compound  space group  case  method  remark  result
bare monoclinic ZrO2(-111)  -  N atom (bonded to 2 C and Sn; one of 2 alike) of intact adsorbed Sn(NMe2)4, coverage 0.75 per nm²  r2SCAN on r2SCAN+rVV10 geometries  -  Bader charge on N in the ground state -1.31 e; q_Bader(N) with the core hole (hole charge included) -1.20 e; increase in the adsorbate's Bader electron population with the core hole (an overestimate of the charge transfer) 0.17; full span of initial-state N 1s XPS shifts within the set of like atoms (highest − lowest) 0.10 eV
bare Ge(100), with buckled dimers (p(2×2))  -  N atom (in C8H24N4Ta; bonded to 2 C and Ta; N-C 1.45 to 1.46 Å, N-Ta 1.96 Å; one of 2 alike) of the adsorbed product of the step Ta(NMe2)5 → Ta(NMe2)4* + NMe2*, coverage 0.78 per nm²  r2SCAN on r2SCAN+rVV10 geometries  the product may have lower forms  Bader charge on N in the ground state -1.25 e; q_Bader(N) with the core hole (hole charge included) -1.19 e; increase in the adsorbate's Bader electron population with the core hole (an overestimate of the charge transfer) 0.34; full span of initial-state N 1s XPS shifts within the set of like atoms (highest − lowest) 0.12 eV
bare TiN(100)  -  N atom (in C4H13N2Si; bonded to 2 C and Si) of the adsorbed product of the step SiH(NMe2)3 → SiH(NMe2)2* + NMe2*, coverage 0.86 per nm²  r2SCAN on r2SCAN+rVV10 geometries  the program warned about the relaxation's electronic state; the product may have lower forms; the hole is probably overscreened in this small cell  q_Bader(N) with the core hole (hole charge included) -1.31 e; increase in the adsorbate's Bader electron population with the core hole (an overestimate of the charge transfer) 0.54
bare hexagonal La2O3(0001)  -  N atom (bonded to 2 H and C, and to La of the surface; donating 2 H bonds to O) of intact adsorbed aniline, coverage 0.83 per nm²  r2SCAN on r2SCAN+rVV10 geometries  a little less sure, as it converged slowly  q_Bader(N) with the core hole (hole charge included) -1.29 e; increase in the adsorbate's Bader electron population with the core hole (an overestimate of the charge transfer) 0.16
h-boron nitride  P6_3/mmc  boron antisite on the nitrogen site next to a nitrogen antisite on the boron site, 0 charge state, lattice parameters fixed at experimental values  DFT-r2SCAN  the vacancy's electrons may be shared out unevenly  Bader charge on a single N atom at 2.5 Å from the defect centre -2.18 e; Bader charge on a single B atom at 2.7 Å from the defect centre 2.22 e; Bader charge on a single N atom at 3.0 Å from the defect centre -2.21 e; Bader charge on a single B atom at 3.1 Å from the defect centre 2.21 e; Bader charge on a single N atom at 3.2 Å from the defect centre -2.22 e; Bader charge on a single B atom at 3.2 Å from the defect centre 2.21 e
clean (100) facet of the cubic polymorph of TaN (distorted structure)  -  N atom (bonded to C and N, and to Ta of the surface) of intact adsorbed benzotriazole, coverage 0.65 × 10¹⁴ cm⁻²  r2SCAN on r2SCAN+rVV10 geometries  the thin slab distorts; the surface is metastable, as it has a lower form  Bader charge on N in the ground state -0.91 e; q_Bader(N) with the core hole (hole charge included) -0.91 e; increase in the adsorbate's Bader electron population with the core hole (an overestimate of the charge transfer) 0.62
gallium nitride (GaN)  -  iridium interstitial defect, charge -1, atom: N with 3 Ga at 1.85 to 1.95 Å and 1 Ir at 2.10 Å, 2.1 Å from the defect  DFT-r2SCAN  -  ground-state Bader charge of N -1.49 e; Bader charge difference Δq of N (defective minus pristine crystal) 0.12 e
amorphous Si3N4 terminated with 4.3 F and 4.3 NH per nm²  -  N atom (bonded to 2 C, and to Si of the surface) of intact adsorbed pyridine, coverage 0.86 × 10¹⁴ cm⁻²  r2SCAN on r2SCAN+rVV10 geometries  one small patch, and a learned potential made the glass; the surface is metastable, as it has a lower form; less sure, as electrons probably drifted into a level that the hole pulls down  q_Bader(N) with the core hole (hole charge included) -1.25 e; increase in the adsorbate's Bader electron population with the core hole (an overestimate of the charge transfer) 0.17
clean AlN(10-10)  -  surface N atom (bonded to 4 Al, and to W of the adsorbate; 0.8 Å below the adsorbate-free surface's top heavy atom) beside reacted W(NtBu)2(NMe2)2 (split into C10H24N3W (on Al and N) and C2H6N (on Al)), coverage 0.59 × 10¹⁴ cm⁻²  r2SCAN on r2SCAN+rVV10 geometries  other products may be lower  Bader charge on N in the ground state -2.36 e; q_Bader(N) with the core hole (hole charge included) -1.76 e
dimerized (100) surface of Si0.5Ge0.5 with (2×1) periodicity and one hydrogen atom adsorbed on each dimer atom  -  N atom (in C6H18AlN3; bonded to 2 C and Al; one of 2 alike) of reacted Al(NMe2)3 (inserted into a surface Ge-Si bond), coverage 0.82 × 10¹⁴ cm⁻²  r2SCAN on r2SCAN+rVV10 geometries  one random arrangement of the alloy; other products may be lower  Bader charge on N in the ground state -1.50 e; q_Bader(N) with the core hole (hole charge included) -1.30 e; increase in the adsorbate's Bader electron population with the core hole (an overestimate of the charge transfer) 0.20; full span of initial-state N 1s XPS shifts within the set of like atoms (highest − lowest) 0.29 eV
aminated monoclinic HfO2(001), with 3.8 bridging NH2 and 3.8 bridging OH per nm²  -  N atom (in F2N; bonded to 2 F, and to N of the surface) of reacted NF3 (split into F2N (on N) and F (on Hf)), coverage 0.95 per nm²  r2SCAN on r2SCAN+rVV10 geometries  the surface is metastable, as it has a lower form; other products may be lower  Bader charge on N in the ground state 0.57 e
(101) face of alpha-cristobalite SiO2 carrying 4.9 hydroxyls per square nanometre as single silanols  -  N atom (in C8H17FeN2; bonded to 2 C and Fe; accepting an H bond from O; one of 2 alike) of the adsorbed product of the step O-H* + Fe(iPr-amd)2 → O-Fe(iPr-amd)* + HiPr-amd (iPr-amd = N,N'-diisopropylacetamidinato), coverage 0.61 × 10¹⁴ cm⁻²  r2SCAN on r2SCAN+rVV10 geometries  the product may have lower forms; less sure, as electrons probably drifted into a level that the hole pulls down  q_Bader(N) with the core hole (hole charge included) -1.24 e; increase in the adsorbate's Bader electron population with the core hole (an overestimate of the charge transfer) 0.16